First-principles data

Crystal; Space group; Theory; Remark; Result
YScCo2Ga; Imm2, #44; r²SCAN; -; "11 component of the elastic stiffness tensor in Voigt notation 161 GPa; 12 component of the elastic stiffness tensor in Voigt notation 88.3 GPa; 13 component of the elastic stiffness tensor in Voigt notation 77.1 GPa; 22 component of the elastic stiffness tensor in Voigt notation 172 GPa; 23 component of the elastic stiffness tensor in Voigt notation 61.3 GPa; 33 component of the elastic stiffness tensor in Voigt notation 113 GPa"
Y8NiAg2; C2/m, #12; r²SCAN; -; 46 component of the elastic stiffness tensor in Voigt notation 5.0 GPa
BaZn2Ga6; P4/mmm, #123; r²SCAN; -; "11 component of the elastic stiffness tensor in Voigt notation 72.8 GPa; 12 component of the elastic stiffness tensor in Voigt notation 52.3 GPa; 13 component of the elastic stiffness tensor in Voigt notation 34.8 GPa; 33 component of the elastic stiffness tensor in Voigt notation 112 GPa; 44 component of the elastic stiffness tensor in Voigt notation 41.7 GPa; 66 component of the elastic stiffness tensor in Voigt notation 10.3 GPa"
Cu3InO6; Cmmm, #65; r²SCAN; -; "44 component of the elastic stiffness tensor in Voigt notation 42.3 GPa; 55 component of the elastic stiffness tensor in Voigt notation 64.2 GPa; 66 component of the elastic stiffness tensor in Voigt notation 100 GPa"
La6Al2GeS14; P3, #143; r²SCAN; -; "11 component of the elastic stiffness tensor in Voigt notation 110 GPa; 12 component of the elastic stiffness tensor in Voigt notation 39.5 GPa; 13 component of the elastic stiffness tensor in Voigt notation 44.5 GPa; 33 component of the elastic stiffness tensor in Voigt notation 78.3 GPa; 44 component of the elastic stiffness tensor in Voigt notation 33.7 GPa; 14 component of the elastic stiffness tensor in Voigt notation 2.1 GPa"
La3Al2; Immm; r²SCAN; -; "11 component of the elastic stiffness tensor in Voigt notation 92.1 GPa; 12 component of the elastic stiffness tensor in Voigt notation 30.6 GPa; 13 component of the elastic stiffness tensor in Voigt notation 29.5 GPa; 22 component of the elastic stiffness tensor in Voigt notation 109 GPa; 23 component of the elastic stiffness tensor in Voigt notation 31.5 GPa; 33 component of the elastic stiffness tensor in Voigt notation 54.5 GPa"
Fe11O12; P-1, #2; r2SCAN+U; -; "45 component of the elastic stiffness tensor in Voigt notation 1.3 GPa; 46 component of the elastic stiffness tensor in Voigt notation 1.8 GPa; 56 component of the elastic stiffness tensor in Voigt notation 0.9 GPa"
CaAgAu3; Cmcm; r²SCAN; elastically unstable; "11 component of the elastic stiffness tensor in Voigt notation 145 GPa; 12 component of the elastic stiffness tensor in Voigt notation 66.1 GPa; 13 component of the elastic stiffness tensor in Voigt notation 42.3 GPa; 22 component of the elastic stiffness tensor in Voigt notation 141 GPa; 23 component of the elastic stiffness tensor in Voigt notation 66.1 GPa; 33 component of the elastic stiffness tensor in Voigt notation 116 GPa"
TaW2MnB4; Pmm2, #25; r²SCAN; -; "44 component of the elastic stiffness tensor in Voigt notation 219 GPa; 55 component of the elastic stiffness tensor in Voigt notation 203 GPa; 66 component of the elastic stiffness tensor in Voigt notation 257 GPa"
Nd2Ru2O7; Fd-3m, #227; r²SCAN; -; "11 component of the elastic stiffness tensor in Voigt notation 308 GPa; 12 component of the elastic stiffness tensor in Voigt notation 147 GPa; 44 component of the elastic stiffness tensor in Voigt notation 90.0 GPa"
LaPd4Au2; I4/mmm, #139; r²SCAN; -; "11 component of the elastic stiffness tensor in Voigt notation 175 GPa; 12 component of the elastic stiffness tensor in Voigt notation 142 GPa; 13 component of the elastic stiffness tensor in Voigt notation 106 GPa; 33 component of the elastic stiffness tensor in Voigt notation 198 GPa; 44 component of the elastic stiffness tensor in Voigt notation 33.8 GPa; 66 component of the elastic stiffness tensor in Voigt notation 52.2 GPa"
V3Sb4; C2/m, #12; r²SCAN; -; 46 component of the elastic stiffness tensor in Voigt notation 12.5 GPa